[HSE06] SrGeBr in R-3m (remark: doubtful: the gap is so narrow that the bands may be inverted): electron effective mass = 0.09 m_e